a-Ta0.9Si0.1O2.45/4H-SiC interface by dielectric-dependent PBE0 (remark: a learned potential made the glass) => computed electronic band gap of the insulating layer 5.788 eV
a-Ge0.9Zr0.1O2/single-layer WSe2 interface by dielectric-dependent PBE0 (remark: a learned potential made the glass; this method failed its lab check) => computed electronic band gap of the insulating layer 6.525 eV
amorphous Sm0.9Al0.1O1.5 on GaN by dielectric-dependent PBE0 (remark: a learned potential made the glass; 4f levels left out) => computed electronic band gap of the insulating layer 5.336 eV
amorphous MgSrO2 on monolayer WSe2 by dielectric-dependent PBE0 (remark: a learned potential made the glass; this method failed its lab check) => computed electronic band gap of the insulating layer 4.920 eV
a-Ga0.6Zn0.4O1.3/Si interface by dielectric-dependent PBE0 (remark: a learned potential made the glass; this method failed its lab check) => computed electronic band gap of the insulating layer 4.156 eV
amorphous Zr0.6Pr0.4O1.8 on monolayer WSe2 by dielectric-dependent PBE0 (remark: a learned potential made the glass; this method failed its lab check; 4f levels left out) => computed electronic band gap of the insulating layer 5.617 eV
a-Zr0.9Sr0.1O1.9/single-layer MoTe2 interface by dielectric-dependent PBE0 (remark: a learned potential made the glass; this method failed its lab check) => computed electronic band gap of the insulating layer 5.574 eV
amorphous Si0.6Nb0.4O2.2 on InP by dielectric-dependent PBE0 (remark: a learned potential made the glass; this method failed its lab check) => computed electronic band gap of the insulating layer 6.665 eV
a-Y0.6Al0.4O1.5/Si interface by dielectric-dependent PBE0 (remark: a learned potential made the glass; this method failed its lab check) => computed electronic band gap of the insulating layer 6.205 eV
a-Ga2O3/single-layer MoSe2 interface by dielectric-dependent PBE0 (remark: a learned potential made the glass; this method failed its lab check) => computed electronic band gap of the insulating layer 4.686 eV
amorphous Zr0.9P0.1O2.05 on Ge by dielectric-dependent PBE0 (remark: a learned potential made the glass; this method failed its lab check) => computed electronic band gap of the insulating layer 5.796 eV
amorphous Ge0.6Al0.4O1.1N0.47 on Si by dielectric-dependent PBE0 (remark: a learned potential made the glass; this method failed its lab check) => computed electronic band gap of the insulating layer 5.122 eV
a-P0.6Hf0.4O1.67N0.42/GaN interface by dielectric-dependent PBE0 (remark: a learned potential made the glass) => computed electronic band gap of the insulating layer 7.020 eV
a-AlScO3/In2AsP interface by dielectric-dependent PBE0 (remark: a learned potential made the glass; this method failed its lab check) => computed electronic band gap of the insulating layer 6.531 eV
a-B2Ge2O7/4H-SiC interface by dielectric-dependent PBE0 (remark: a learned potential made the glass) => computed electronic band gap of the insulating layer 8.302 eV
a-AlHoO3/single-layer MoSe2 interface by dielectric-dependent PBE0 (remark: a learned potential made the glass; this method failed its lab check; 4f levels left out) => computed electronic band gap of the insulating layer 6.370 eV